DFT results

LAK on r2SCAN geometries gives cubic SrTiO3 (Pm-3m) with Ta on 12.5% of the Ti sites (2.1×10²¹ cm⁻³) (periodic array of neutral dopants, at the undoped r2SCAN lattice, no spin-orbit coupling) (remark: the same calculation in HSE06 missed its lab check; forms that distort the whole host were lower) a calculated shift in band-gap energy when the undoped host is given as many electrons, balanced by a uniform positive background charge of 0.181 eV, an optical effective mass for the same electron doping modelled by a uniform neutralising background instead of dopants of 0.824 m_0 and an unscreened plasma energy ħω_p of the undoped host at the same electron density in jellium of 1.87 eV.